First-principles data

HSEsol gives CTi₃O₈ [R3m, rhombohedral] a calculated smallest valence-to-conduction band gap at the same k-point of 4.387 eV. DFT-LDA predicts that MoO₃ [Pna2₁, orthorhombic] has a lattice parameter a of 5.447 Å, a unit-cell parameter b of 5.295 Å, a c of 7.151 Å, a volumetric mass density of 4.636 g cm⁻³, an average distance from each atom to its closest neighbor of 1.771 Å and a minimum first-shell coordination distance d_min of Mo of 1.743 Å. In the lab, MoO3 (orthorhombic, Pnma) shows a density of 4.692 g/cm³.